Simulation summary

6H-Ba₃SrTa₂O₉ | TASK | calculated E_gap: 5.5 eV
VIrGe (F-43m), on the lattice of VCoGe | mTASK | calculated E_gap: 0.6 eV
CaScAu₂Pb₂ (#164) | DFT-HSE06 | calculated E_gap: 0.0 eV
RbIn₂ClBr₂ (#139) | DFT (LDA) | calculated E_gap: 1.2 eV
BaInGa₃ (#119), ε_biax = +3% in the (001) plane | DFT-PBEsol | calculated E_gap: 0.0 eV
Mg₂FeH₆ (dimagnesium iron hexahydride) (#225), under 10 GPa | B3LYP | calculated E_gap: 4.7 eV
RhAg₄ (#87), uniaxially strained by +2.4% along [001], zero transverse strain | BLYP | calculated E_gap: 0.0 eV
CaZn₃SeTe₃ (#160), under 4 GPa | DFT-r2SCAN | calculated E_gap: 2.1 eV
Mo₂IrSi₃ (#123), (110) in-plane biaxial strain of +3%, no out-of-plane cell relaxation | DFT-HSE06 | calculated E_gap: 0.0 eV
InAl4P4Sb (R3m), on the lattice of InAl4P4As | DFT-r2SCAN | calculated E_gap: 0.4 eV
CaSnSeO₆ (#149) | GW (G₀W₀@PBE) | calculated E_gap: 4.6 eV
SrAl₄S₇ (#15), uniaxial strain ε = -2% along [010] | DFT-HSE06 | calculated E_gap: 3.9 eV
HfSnO4 (C2/c), +1.5% biaxial strain in the (100) plane, other dimensions held | DFT-HSE06 | calculated E_gap: 4.7 eV
HfMoS₃Te (#156), lattice fixed to that of TiMoS₃Te | HISS | calculated E_gap: 0.0 eV
Ca₃STe₂ (#164) | ωB97X | calculated E_gap: 6.5 eV
Au3Ag2In (P-6m2), +2.25% shear strain between [11-20] and [0001] | DFT-PBEsol | calculated E_gap: 0.0 eV